| compound | symmetry | functional | result |
|---|---|---|---|
| BaZr4S8 | R-3m | r2SCAN+rVV10 | partial DOS of Ba 5d states at E_F per eV and Ba atom 0.15; partial DOS of Zr 4d states at E_F per eV and Zr atom 0.87; partial DOS of S 3p states at E_F per eV and S atom 0.10 |
| FeRuIr2 | I4/mmm | r2SCAN meta-GGA | partial DOS of Fe 3d states at E_F per eV and Fe atom 0.65; partial DOS of Ru 4d states at E_F per eV and Ru atom 1.09; partial DOS of Ir 5d states at E_F per eV and Ir atom 0.75 |
| In2Sn3Bi2 | Pnnm | r2SCAN+rVV10 | partial DOS of In 5s states at E_F per eV and In atom 0.11; partial DOS of In 5p states at E_F per eV and In atom 0.23; partial DOS of Sn 5s states at E_F per eV and Sn atom 0.066; partial DOS of Sn 5p states at E_F per eV and Sn atom 0.34; partial DOS of Bi 6s states at E_F per eV and Bi atom 0.023; partial DOS of Bi 6p states at E_F per eV and Bi atom 0.53 |
| Bi4F15 | R-3c | r2SCAN meta-GGA | partial DOS of Bi 6s states at E_F per eV and Bi atom 0.37; partial DOS of Bi 6p states at E_F per eV and Bi atom 0.044; partial DOS of F 2p states at E_F per eV and F atom 0.19 |
| Rb3NaZn2F9 | P-3m1 | r2SCAN meta-GGA | partial DOS of Zn 3d states at E_F per eV and Zn atom 0.48; partial DOS of F 2p states at E_F per eV and F atom 0.26 |
| ScNi2Zn | I4/mmm | r2SCAN meta-GGA | partial DOS of Sc 3d states at E_F per eV and Sc atom 0.61; partial DOS of Ni 3d states at E_F per eV and Ni atom 0.64; partial DOS of Zn 3d states at E_F per eV and Zn atom 0.011 |
| V2Co | P4_2/mnm | r2SCAN meta-GGA | partial DOS of V 3d states at E_F per eV and V atom 0.92; partial DOS of Co 3d states at E_F per eV and Co atom 0.76 |
| HfV6Sn4 | R-3m | r2SCAN meta-GGA | partial DOS of Hf 5d states at E_F per eV and Hf atom 0.29; partial DOS of V 3d states at E_F per eV and V atom 0.66; partial DOS of Sn 5s states at E_F per eV and Sn atom 0.005; partial DOS of Sn 5p states at E_F per eV and Sn atom 0.056 |
| YAg3Ti4O12 | Im-3 | r2SCAN meta-GGA | partial DOS of Ag 4d states at E_F per eV and Ag atom 0.70; partial DOS of Y 4d states at E_F per eV and Y atom 0.020; partial DOS of Ti 3d states at E_F per eV and Ti atom 0.19; partial DOS of O 2p states at E_F per eV and O atom 0.15 |
| Cu6AgAu5 | Cmmm | r2SCAN meta-GGA | partial DOS of Cu 3d states at E_F per eV and Cu atom 0.097; partial DOS of Ag 4d states at E_F per eV and Ag atom 0.054; partial DOS of Au 5d states at E_F per eV and Au atom 0.091 |
| Ba3Zn2In2Ge4 | P-3m1 | r2SCAN meta-GGA | partial DOS of Ba 5d states at E_F per eV and Ba atom 0.13; partial DOS of Zn 3d states at E_F per eV and Zn atom 0.002; partial DOS of In 5s states at E_F per eV and In atom 0.024; partial DOS of In 5p states at E_F per eV and In atom 0.013; partial DOS of Ge 4s states at E_F per eV and Ge atom 0.004; partial DOS of Ge 4p states at E_F per eV and Ge atom 0.058 |
| La3Pd2Ag9 | Immm | r2SCAN meta-GGA | partial DOS of La 5d states at E_F per eV and La atom 0.86; partial DOS of La 4f states at E_F per eV and La atom 0.094; partial DOS of Pd 4d states at E_F per eV and Pd atom 0.16; partial DOS of Ag 4d states at E_F per eV and Ag atom 0.040 |
| Sc8C3OS4 | R-3m | r2SCAN meta-GGA | partial DOS of Sc 3d states at E_F per eV and Sc atom 0.41; partial DOS of C 2p states at E_F per eV and C atom 0.053; partial DOS of O 2p states at E_F per eV and O atom 0.030; partial DOS of S 3p states at E_F per eV and S atom 0.046 |
| Ca2CuN2 | I4/mmm | r2SCAN meta-GGA | partial DOS of Ca 3d states at E_F per eV and Ca atom 0.19; partial DOS of Cu 3d states at E_F per eV and Cu atom 0.61; partial DOS of N 2p states at E_F per eV and N atom 0.78 |
| Sm6Co2In | Immm | r2SCAN meta-GGA | partial DOS of Sm 5d states at E_F per eV and Sm atom 0.67; partial DOS of Co 3d states at E_F per eV and Co atom 0.45; partial DOS of In 5s states at E_F per eV and In atom 0.040; partial DOS of In 5p states at E_F per eV and In atom 0.36 |
| MgHfAuZn | F-43m | r2SCAN meta-GGA | partial DOS of Hf 5d states at E_F per eV and Hf atom 0.73; partial DOS of Au 5d states at E_F per eV and Au atom 0.11; partial DOS of Zn 3d states at E_F per eV and Zn atom 0.009 |
| Y2Pd2Cu | C2/m | r2SCAN meta-GGA | partial DOS of Y 4d states at E_F per eV and Y atom 0.75; partial DOS of Pd 4d states at E_F per eV and Pd atom 0.11; partial DOS of Cu 3d states at E_F per eV and Cu atom 0.074 |
| BaYAg10 | Pmmm | r2SCAN meta-GGA | partial DOS of Ba 5d states at E_F per eV and Ba atom 0.80; partial DOS of Y 4d states at E_F per eV and Y atom 1.48; partial DOS of Ag 4d states at E_F per eV and Ag atom 0.059 |
| NH4ReCl6 | C2/c | r2SCAN+rVV10 | partial DOS of N 2p states at E_F per eV and N atom 0.008; partial DOS of H 1s states at E_F per eV and H atom 0.002; partial DOS of Re 5d states at E_F per eV and Re atom 1.89; partial DOS of Cl 3p states at E_F per eV and Cl atom 0.31 |
| CoPt2Te6 | P-31m | r2SCAN+rVV10 | partial DOS of Co 3d states at E_F per eV and Co atom 0.19; partial DOS of Pt 5d states at E_F per eV and Pt atom 0.080; partial DOS of Te 5s states at E_F per eV and Te atom 0.009; partial DOS of Te 5p states at E_F per eV and Te atom 0.20 |
| MnCrVSe4 | Cm | r2SCAN meta-GGA | partial DOS of Mn 3d states at E_F per eV and Mn atom 0.15; partial DOS of Cr 3d states at E_F per eV and Cr atom 0.23; partial DOS of V 3d states at E_F per eV and V atom 0.94; partial DOS of Se 4p states at E_F per eV and Se atom 0.24 |
| Fe2RhAl3 | P4/mmm | r2SCAN meta-GGA | partial DOS of Fe 3d states at E_F per eV and Fe atom 0.80; partial DOS of Rh 4d states at E_F per eV and Rh atom 0.24; partial DOS of Al 3p states at E_F per eV and Al atom 0.13 |
| Y4Ni3Ag | Pmm2 | r2SCAN meta-GGA | partial DOS of Y 4d states at E_F per eV and Y atom 0.84; partial DOS of Ni 3d states at E_F per eV and Ni atom 0.33; partial DOS of Ag 4d states at E_F per eV and Ag atom 0.042 |
| MgHfAgIn | P4mm | r2SCAN meta-GGA | partial DOS of Hf 5d states at E_F per eV and Hf atom 1.13; partial DOS of Ag 4d states at E_F per eV and Ag atom 0.074; partial DOS of In 5s states at E_F per eV and In atom 0.10; partial DOS of In 5p states at E_F per eV and In atom 0.28 |